compound; space group; method; energy of formation [eV per atom]
Sb4As2Se3; C2/m; r2SCAN+rVV10; -0.09
Dy10TiSi9O34; Cm; DFT (r2SCAN); -3.48
monoclinic Ta3Zr6Na2C6O6; #12; DFT (r2SCAN); -1.93
TlBa2F7; R-3; SCAN; -3.32
monoclinic ordered Hf0.5Zr0.5I4; #3; DFT (r2SCAN); -1.07
hexagonal Ru47Re8Ca; #187; DFT (r2SCAN); 0.00
tetragonal ordered AlSb0.5As0.5; #122; HSE06+D3; -0.35
orthorhombic AuRb; #63; optB86b-vdW; -0.30
MgBeSe2; I-42d; r2SCAN+rVV10; -1.16
cubic Ti2C; -; DFT (r2SCAN); -0.75
NaMg2GaTe4; I-42m; r2SCAN+rVV10; -0.84
Cu(N2)(AsF6); P212121; DFT (r2SCAN); -1.65